DFT results

Calculations on a pair made of an oxygen vacancy defect and an aluminum-for-hafnium substitution in monoclinic hafnium(IV) oxide (P2_1/c, monoclinic) (charge -1, on the O site with 4 Hf at 2.14 to 2.25 Å, atom: Hf with 6 O at 2.06 to 2.24 Å, 2.1 Å from the defect) with r2SCAN meta-GGA (remark: the vacancy's electrons may be shared out unevenly) yield a QTAIM atomic charge of Hf in the ground state of 2.08 e and a Bader charge difference Δq of Hf (defective minus pristine crystal) of -0.57 e.